Compound  Space group  Case  Functional  Remark  Result
hexagonal Zr$_5$AlPb$_3$  P6$_3$/mcm, hexagonal  relaxed using the r2SCAN functional  HSE06 + Boltzmann transport with a constant mean free path  the same calculation in r2SCAN missed its lab check; the mean Hall coefficient's sign depends on the scattering that is assumed; so anisotropic that a polycrystal's value can lie far from the mean  apparent carrier density from the size of the mean Hall coefficient at 295 K 3.00 ×10²² cm⁻³; Hall mobility at 295 K per nm of mean free path 0.878 cm²/(V s)
gas-phase reaction MoF6 + Si(NH2)4 → Mo(NHSi(NH2)3)F5 + HF  -  second reactant: a molecular model of an amino group; surface modeled: silicon nitride  ωB97M-V//ωB97X-D3(BJ)  not checked against measurements  reaction enthalpy at 298 K 8.3 kJ/mol; Gibbs energy of reaction at 100 °C and 1 bar 7.3 kJ/mol; Gibbs energy of reaction at 200 °C and 1 bar 7.8 kJ/mol; Gibbs energy of reaction at 300 °C and 1 bar 8.3 kJ/mol; Gibbs energy of reaction at 400 °C and 1 bar 8.8 kJ/mol
an isolated pair of neutral He and Cs atoms  -  lowest electronic state found, spin-unrestricted  scalar-relativistic r²SCAN  -  expectation value of S² (0.1 Å apart) 1.28; expectation value of S² (0.125 Å apart) 1.20; expectation value of S² (0.15 Å apart) 0.76; expectation value of S² (0.2 Å apart) 0.75; expectation value of S² (0.25 Å apart) 0.75; expectation value of S² (0.3 Å apart) 0.75
tetragonal Ti$_2$N  P4$_2$/mnm, tetragonal  Si diffusion via vacancies, Ti-site substitutional–vacancy pair, vacancy also on the Ti site  r2SCAN meta-GGA  not checked against measurements  solute-vacancy binding energy (positive if they attract) 0.53 eV